Simulation summary

monoclinic GeSi2N4 [Pm, monoclinic], +1% biaxial strain in the (100) plane, other dimensions held by DFT-PBEsol => electron effective mass 0.39 m_0
Al4N3F3 [C2], -1% biaxial strain in the (001) plane by DFT-PBEsol => electron effective mass 0.35 m_0
Pb2HfTiO6 [P4mm] by DFT-r2SCAN (remark: doubtful) => electron effective mass 1.02 m_0
Zr2S3Se, sheet, -0.8% biaxial strain in its plane by LDA (VWN) (remark: doubtful) => electron effective mass 1.20 m_0
Ge3Si3N8 [P31c] by DFT-PBEsol => electron effective mass 0.37 m_0
monoclinic AgGaSSe [Pc, monoclinic], P1 order with 50% unlike pairs by AM05 => electron effective mass 0.08 m_0
rhombohedral Au2CdMnCl6 [R3, rhombohedral] by DFT-PBE => electron effective mass 0.41 m_0
rhombohedral Al3InO6 [R3, rhombohedral] by DFT-PBEsol => electron effective mass 0.36 m_0
cubic KLi7O4 [P-43m, cubic] by rSCAN => electron effective mass 0.60 m_0
MgZn5O6 [Cm], +0.8% biaxial strain in the (001) plane by DFT (LDA) => electron effective mass 0.18 m_0
tetragonal GaSc4N5 [I4/m, tetragonal] by DFT-PBEsol (remark: doubtful) => electron effective mass 0.34 m_0
monoclinic Ga4AlAs5 [Cm, monoclinic] by PW91 => electron effective mass 0.03 m_0
rhombohedral Sn3PO4F3 [R3, rhombohedral] by DFT (LDA) (remark: doubtful) => electron effective mass 0.95 m_0
Pb3HfSn2O9 [Cmmm] by DFT-PBEsol (remark: doubtful) => electron effective mass 0.30 m_0
ZrPbGeSiO8 [P2] by DFT-PBE => electron effective mass 0.33 m_0
rhombohedral perovskite lanthanum gallate, +1.5% biaxial strain in the (0001) plane, other dimensions held by DFT-PBEsol => electron effective mass 0.48 m_0